According to r²SCAN+D4, a neutral antimony-on-indium antisite defect (site 4 of 4) in In₄Ga₃As₆Sb in R3m (42-atom cell) (remark: doubtful) has a net spin moment of the cell of 0.248 μB and a largest spin moment on one atom of 0.058 μB.
According to HISS+SOC, the (11-20) surface of WN2 in P6422 (6.8 Å film) has an ionization potential of 5.67 eV.